Simulation summary

Compound & Space group & System & Functional & Remark & Result \\
\hline
FePb & P6/mmm & 120° spin configuration & WC & - & theoretical VBM–CBM gap 0.00 eV \\
Ag$_{7}$Ni & Fm$\bar{3}$m & - & DFT (r2SCAN) & - & electronic density of states near the Fermi level (within about 0.4 eV) 0.351 states/eV per atom; isotropic shear modulus μ (Hill approximation) 35.62 GPa; E$_{VRH}$ 96.76 GPa; C$_{11}$ 174.1 GPa; C$_{12}$ 65.92 GPa; C$_{13}$ 101.5 GPa \\
palladium diselenide (PdSe$_{2}$) & Pa$\bar{3}$ & +5.4% shear deformation between [110] and [001] & DFT-PBEsol & - & strain-induced change in total energy 3.433 meV per atom; shear stress σ$_{s}$ 1.253 GPa \\
PdPtZr$_{10}$ & C2/m & - & DFT (r2SCAN) & - & calculated density 7.866 g/cm3; average nearest-neighbor distance 2.930 angstrom; lattice parameter a 9.694 angstrom; b 7.040 angstrom; unit-cell edge length c 7.888 angstrom; conventional-cell β 107.9 degrees \\
H$_{6}$RaSn & R$\bar{3}$ & - & DFT-PBEsol & - & Θ$_{D}$ (elastic) 245.7 K \\
V2CrRuN4 & P3m1 & -3.6% uniaxial strain along [1-100] & DFT (r2SCAN) & - & average volume per atom 8.5 Å³ per atom \\
Pt3S3TeSe2 & Cm & - & DFT-PBEsol & - & lattice parameter a 11.88 angstrom; b 3.702 angstrom; unit-cell edge length c 8.339 angstrom; calculated density 8.835 g/cm3; average nearest-neighbor distance 2.436 angstrom; conventional-cell β 97.70 degrees \\
HfZr3O8 & P-4m2 & - & DFT (r2SCAN) & doubtful & m$_{h}$* (harmonic average over directions) 1.553 mₑ \\